Calculated properties

| compound | symmetry | system | theory | density of states within about 0.4 eV of the Fermi energy [states/eV per atom] |
|---|---|---|---|---|
| PdAgTl2Cl6 (palladium silver thallium chloride) | Fm-3m, #225 | neutral Tl antisite on the Ag site, periodic cell with 40 atoms | r2SCAN | 0.232 |
| TiPt7 intermetallic | C2/m, #12 | Sc-on-Ti substitution, substituted fraction x = 1/4 | HSE06 | 0.604 |
| La6TaO12 | R-3 | neutral La vacancy, 38-atom cell | r2SCAN | 0.949 |
| Cr | Pm-3n | Lu substituting for Cr (14-fold site), 12.5% Lu | r2SCAN | 1.056 |
| Sc2Hf2Ir3 intermetallic | R-3m, #166 | Ag-on-Ir substitution (11-fold site), substituted fraction x = 1/21 | optB88-vdW | 0.452 |
| NbMoS2Se2 | P3m1, #156 | - | optB88-vdW | 0.401 |
| ScPdP | P31m | neutral P vacancy (next to 6 Pd and 3 Sc), 27-atom cell | HSE06 | 0.160 |
| TaPd intermetallic | P4/nmm, #129 | - | PBEsol | 0.607 |
| AgInSn intermetallic | P2/m, #10 | neutral In vacancy, periodic cell with 24 atoms | r2SCAN | 0.379 |
| Ti3TaGe2Si6 | C222, #21 | neutral Ti vacancy (next to 4 Ge and 6 Si), periodic cell with 48 atoms | r²SCAN+D3(BJ)-ATM+SOC | 0.284 |
| SnGe8Si | R3m, #160 | Al-on-Ge substitution (site 4 of 8), substituted fraction x = 1/24 | LDA | 0.122 |
| YCuSi | P4/nmm | In substituting for Si, 1 in 8 | LDA | 0.435 |